Calculated properties

- LaMgZn2Ga2 intermetallic (P-3m1, trigonal): r2SCAN reflection dip wavelength λ_dip 670 nm, reflectivity at the dip 56 %
- TiPt6Zn intermetallic (P4/mmm, tetragonal): r2SCAN reflection dip wavelength λ_dip 630 nm, reflectivity at the dip 58 %
- zirconium titanium carbide ZrTi2C3 (P-3m1, trigonal): r2SCAN reflection dip wavelength λ_dip 440 nm, reflectivity at the dip 43 %
- strontium iridium boride SrIr2B2 (Fddd, orthorhombic): r2SCAN reflection dip wavelength λ_dip 570 nm, reflectivity at the dip 40 %
- yttrium manganese iron chloride Y2MnFeCl2 (P3m1, trigonal): r2SCAN+rVV10 reflection dip wavelength λ_dip 410 nm, reflectivity at the dip 29 %
- Ba2CaCu2 intermetallic (P4/mbm, tetragonal): r2SCAN reflection dip wavelength λ_dip 410 nm, reflectivity at the dip 43 %
- Sr2SbAs2 (P4/mbm, tetragonal): r2SCAN+rVV10 reflection dip wavelength λ_dip 630 nm, reflectivity at the dip 44 %
- scandium vanadium gallium nitride Sc2VGaN (P4/mmm, tetragonal): r2SCAN reflection dip wavelength λ_dip 470 nm, reflectivity at the dip 43 %